Computed values

Q: What does r²SCAN+rVV10 give for Al_Ge in free-standing puckered monolayer GeSe (remark: not checked against measurements)?
A: The formation energy when neutral (from fcc Al and diamond-structure Ge) is -0.59 eV.

Q: What does r²SCAN+rVV10 give for vacancy–substitutional complex V_S–Ni_Mo in a freestanding 2H-MoS2 sheet (remark: not checked against measurements)?
A: The formation energy when neutral (from fcc Ni, bcc Mo and α-S) is 5.56 eV.